| Compound | Symmetry | Case | Method | Remark | Result |
|---|---|---|---|---|---|
| PuTe2 | P4/nmm | - | GGA-PBEsol | - | density of states within about 0.4 eV of the Fermi level 2.213 states/eV per atom; spin polarisation near the Fermi level 92.44 %; largest spin moment on one atom 5.022 μB |
| BaNi4Ga6 | P-6m2 | neutral H interstitial, 33-atom cell | HSE | - | density of states within about 0.4 eV of the Fermi level 0.290 states/eV per atom |
| WTi2IrO8 | Cmm2 | F substituting for O (site 2 of 4), 12.5% F | optPBE-vdW | - | density of states within about 0.4 eV of the Fermi level 0.435 states/eV per atom |
| Ti2MoNi9 | P4/mmm | neutral Ni-on-Ti antisite, 48-atom cell | r²SCAN | - | density of states within about 0.4 eV of the Fermi level 0.929 states/eV per atom |
| Hf3TaRu2 | P4/mmm | - | r2SCAN-L | - | density of states within about 0.4 eV of the Fermi level 0.633 states/eV per atom |
| Rh7Pd | Fm-3m | point defect Li_Pd, 1 of 4 replaced | OFR2 | - | density of states within about 0.4 eV of the Fermi level 1.450 states/eV per atom |
| RbCuFCl2 | I4/mcm | point defect Br_F, 1 of 6 replaced | HSE | - | density of states within about 0.4 eV of the Fermi level 0.128 states/eV per atom |
| Nb5Ge2Sb | I4/mcm | neutral point defect Sb_Nb (11-fold site), supercell of 32 atoms | HSE | - | density of states within about 0.4 eV of the Fermi level 0.435 states/eV per atom |
| Zr4Ag | I4/mmm | - | LDA | - | density of states within about 0.4 eV of the Fermi level 1.017 states/eV per atom |
| TaNb2Mo5 | I4/mmm | neutral point defect v_Mo (next to 2 Mo, 4 Nb and 2 Ta), supercell of 32 atoms | r²SCAN | - | density of states within about 0.4 eV of the Fermi level 0.661 states/eV per atom |
| TiNbMo2Al12 | I4/mmm | neutral point defect Mo_Al (next to 8 Al, 2 Nb and 2 Ti), supercell of 32 atoms | HISS | - | density of states within about 0.4 eV of the Fermi level 0.168 states/eV per atom |
| TiRhAs | P31m | neutral point defect v_Rh, supercell of 27 atoms | r2SCAN-L | - | density of states within about 0.4 eV of the Fermi level 0.780 states/eV per atom |
| MgRu6As4 | P-6m2 | - | vdW-DF-cx | - | density of states within about 0.4 eV of the Fermi level 0.673 states/eV per atom |
| HfNb3Rh12 | Im-3m | - | TM | - | density of states within about 0.4 eV of the Fermi level 0.660 states/eV per atom |
| Sc2Pd4ZnIn | R-3m | - | r2SCAN+SOC | - | density of states within about 0.4 eV of the Fermi level 0.510 states/eV per atom |
| Ag2MnSbSe4 | Pmn21 | neutral point defect v_Se (site 1 of 3), supercell of 32 atoms | r2SCAN+rVV10 | - | density of states within about 0.4 eV of the Fermi level 0.175 states/eV per atom; spin polarisation near the Fermi level 60.74 %; net spin moment of the cell 18.09 μB; largest spin moment on one atom 4.298 μB |
| TiMoSiC3 | P3m1 | neutral Ti vacancy (site 2 of 2), 48-atom cell | GGA-PBEsol | - | density of states within about 0.4 eV of the Fermi level 0.239 states/eV per atom |
| Cr12Ga2Sn | I4/m | - | HSE | - | density of states within about 0.4 eV of the Fermi level 0.390 states/eV per atom; energy of mixing from Cr4Sn and Cr4Ga in the I4/m structure -0.823 meV/atom |
| Ta2W3C5 | Amm2 | neutral point defect v_Ta, supercell of 30 atoms | BLYP | - | density of states within about 0.4 eV of the Fermi level 0.441 states/eV per atom |
| GaAl2N2As | P1 | point defect Fe_Ga (site 1 of 2), 1 of 8 replaced | HSE | - | density of states within about 0.4 eV of the Fermi level 0.043 states/eV per atom; spin polarisation near the Fermi level 6.55 %; net spin moment of the cell 3.586 μB; largest spin moment on one atom 3.434 μB |
| Zr2BTe | P63/mmc | neutral Te vacancy, 32-atom cell | LDA | - | density of states within about 0.4 eV of the Fermi level 0.532 states/eV per atom |
| HfNbZn2 | P4/mmm | point defect Ta_Hf, 1 of 8 replaced | r²SCAN | - | density of states within about 0.4 eV of the Fermi level 0.545 states/eV per atom |
| BaPdSn | P213 | neutral Pd vacancy, 24-atom cell | GGA-PBEsol | - | density of states within about 0.4 eV of the Fermi level 0.435 states/eV per atom |
| LaPd4Ga | Cmmm | point defect Pb_Ga, 1 of 6 replaced | r2SCAN+SOC | - | density of states within about 0.4 eV of the Fermi level 0.357 states/eV per atom |
| Ba2PdAu3Zn4 | P-4m2 | neutral point defect v_Au (4-fold site), supercell of 30 atoms | BEEF-vdW | - | density of states within about 0.4 eV of the Fermi level 0.467 states/eV per atom |
| Y6As2SbBi3 | P-1 | - | HISS | - | density of states within about 0.4 eV of the Fermi level 0.087 states/eV per atom |
| MoNiB2 | P21/m | - | r²SCAN | - | density of states within about 0.4 eV of the Fermi level 0.289 states/eV per atom |
| HfTiCu3 | P4/nmm | point defect Ta_Hf, 1 of 8 replaced | GGA-PBEsol | - | density of states within about 0.4 eV of the Fermi level 0.501 states/eV per atom |
| Sc3AsS2 | P-3m1 | - | HSE | - | density of states within about 0.4 eV of the Fermi level 0.351 states/eV per atom |
| La3Ag2Al7 | R-3m | neutral point defect v_La (20-fold site), supercell of 48 atoms | HSEsol | - | density of states within about 0.4 eV of the Fermi level 0.365 states/eV per atom |
| Zr2Ti3C5 | Immm | point defect Ta_Ti (site 2 of 2), 1 of 15 replaced | GGA-PBEsol | - | density of states within about 0.4 eV of the Fermi level 0.179 states/eV per atom |
| Ti4Cu3Ag3 | Amm2 | - | r²SCAN | not the ground state | density of states within about 0.4 eV of the Fermi level 0.669 states/eV per atom; spin polarisation near the Fermi level 4.29 %; largest spin moment on one atom 0.712 μB |